Simulation summary

Al3 In1 Nb12 (space group Pmmm, No. 47) by DFT (r2SCAN) => ΔE_f -0.18 eV/atom
La2WN3 (space group C2/m) by DFT (r2SCAN) => ΔE_f -1.30 eV/atom
Ag1 Ga3 Pm1 (space group I-4m2, No. 119) by r2SCAN+rVV10 => ΔE_f -0.55 eV/atom
NaAu2Zn3 (space group P6/mmm) by DFT (r2SCAN) => ΔE_f -0.25 eV/atom
Hf1 Pd6 Ti1 (space group P6_3/mmc, No. 194) by MS2 => ΔE_f -0.77 eV/atom
Ag4 Ga4 Sr3 (space group Immm, No. 71) by DFT (r2SCAN) => ΔE_f -0.37 eV/atom
Sr24Hf3VO32 (space group P4/mmm) by HSEsol => ΔE_f -3.02 eV/atom
defect chalcopyrite zinc thiogallate (space group I-4, No. 82) by r2SCAN+rVV10 => ΔE_f -0.89 eV/atom
N5 Sc8 (space group R-3m, No. 166) by DFT (r2SCAN) => ΔE_f -1.67 eV/atom
Ge1 Ta3 (space group P4_2/n, No. 86) by DFT (r2SCAN) => ΔE_f -0.33 eV/atom
Cd1 Mg2 Se5 Zn2 (space group Imm2, No. 44) by r2SCAN+rVV10 => ΔE_f -1.04 eV/atom
Al1 Au7 Ba4 F32 (space group P1, No. 1) by DFT (r2SCAN) => ΔE_f -2.32 eV/atom
MgAl2SiN4 (space group I-42m) by DFT (r2SCAN) => ΔE_f -1.46 eV/atom
Lu2CdSe4 (space group Fd-3m) by DFT (r2SCAN) => ΔE_f -1.72 eV/atom
C1 Cu14 Pt40 Si8 Zn2 (space group Cm, No. 8), nonmagnetic calculation by DFT (r2SCAN) => ΔE_f -0.35 eV/atom
Ca3Ni4As4 (space group Immm) by DFT (r2SCAN) => ΔE_f -0.83 eV/atom
manganese titanate-I by hybrid DFT (HSE06) => ΔE_f -2.75 eV/atom [experiment: formation enthalpy -1355.6 kJ/mol, or -2.81 eV/atom (298 K)]
Ge1 Ni1 O6 Te1 (space group P-31c, No. 163) by hybrid DFT (HSE06) => ΔE_f -1.31 eV/atom
hexavanadium tridecaoxide (space group Cm, No. 8) by r2SCAN+U => ΔE_f -2.41 eV/atom [experiment: V6O13 (C2/m): formation enthalpy -1062 kcal/mol (298 K)]
Ba3 In2 O5 Te1 (space group P4/mmm, No. 123) by hybrid DFT (HSE06) => ΔE_f -2.10 eV/atom
Cu3 Lu1 Pt2 (space group R3m, No. 160) by r2SCAN+rVV10 => ΔE_f -0.58 eV/atom
S3 Sc1 Y2 (space group P-3m1, No. 164) by DFT-PBEsol => ΔE_f -2.09 eV/atom
2H-tungsten disulfide (space group P6_3/mmc, No. 194) by r2SCAN+D4 => ΔE_f -0.92 eV/atom [experiment: formation enthalpy -259.4 kJ/mol, or -0.8962 eV/atom (C7, 298.15 K)]
BiSnO2Br (space group Cmcm) by r2SCAN+rVV10 => ΔE_f -1.32 eV/atom